Calculated properties

Crystal	Case	Functional	Remark	O K-edge absorption onset shift relative to the same atom without the defect [eV]	Defect-induced shift of the same atom's O K-edge absorption centroid [eV]
amorphous InGaZnO4 (a-InGaZnO4)	O atom (of a hydroxyl; neighbours Ga at 1.92 Å (which has 4 O), Zn at 2.16 Å (5 O); H at 0.975 Å; 0.97 Å from the defect) at interstitial H (charge +1; as a hydroxyl; nearest metals Ga at 2.3 Å, Zn at 2.4 Å, Zn at 2.6 Å, In at 2.8 Å and In at 2.8 Å)	r²SCAN with a full core hole	such values missed their lab check; a learned potential made the glass; includes a lasting rearrangement of the glass	1.83	1.14